When Ta incorporated on the Zr sublattice in HfZr₂B₆ [P6/mmm, no. 191] (1 in 12) is calculated with DFT (r2SCAN), the cell length a is 5.458 Å, the unit-cell parameter c is 3.514 Å, the mean dopant–neighbour distance over the 12 closest atoms is 2.512 Å and the ΔV_atom/V_atom is -0.743 %.
We ran DFT (r2SCAN) on a neutral Ga-on-Se antisite defect (next to 2 Ga and 2 In) in ordered In₁.₅Ga₁.₅Se₄ [R3̄m, no. 166] (28-atom cell) and found that its N(E) within ~0.4 eV of E_F is 0.180 states/eV per atom.